DFT results

formula  symmetry  case  functional  remark  result
Zr<sub>2</sub>Co<sub>2</sub>Al(100)  #127  thickness t = 13.7 Å  DFT (LDA)  -  DOS near E<sub>F</sub> (about ±0.2 eV) 0.851 states/eV per atom
SrMg2Au4Al  R-3m  (10-10) surface, 5.2 Å film  HSEsol  -  DOS near E<sub>F</sub> (about ±0.2 eV) 0.329 states/eV per atom
fluorite-type PtSn2  Fm-3m  (311) surface, 9.7 Å film  DFT (LDA)  -  DOS near E<sub>F</sub> (about ±0.2 eV) 0.426 states/eV per atom
PdAu<sub>3</sub>In<sub>2</sub>(001)  #12  thickness t = 8.9 Å  DFT-PBEsol  doubtful  DOS near E<sub>F</sub> (about ±0.2 eV) 0.346 states/eV per atom
ZrPt<sub>5</sub>Zn<sub>4</sub>  #123  -  r²SCAN+SOC  -  DOS near E<sub>F</sub> (about ±0.2 eV) 0.343 states/eV per atom
Sc<sub>2</sub>BiS(11-20)  #166  thickness t = 3.8 Å  HLE17  -  DOS near E<sub>F</sub> (about ±0.2 eV) 0.735 states/eV per atom
MoReS<sub>2</sub>Se<sub>2</sub>  #6  nanosheet, thickness of 2 layers  DFT (LDA)  -  DOS near E<sub>F</sub> (about ±0.2 eV) 0.512 states/eV per atom
Fe<sub>7</sub>Si  #139  -  PBEsol+SOC  -  DOS near E<sub>F</sub> (about ±0.2 eV) 0.939 states/eV per atom; largest single-site spin moment (m<sub>max</sub>) 2.241 Bohr magnetons; maximum magnitude of the site-projected orbital moment 0.047 Bohr magnetons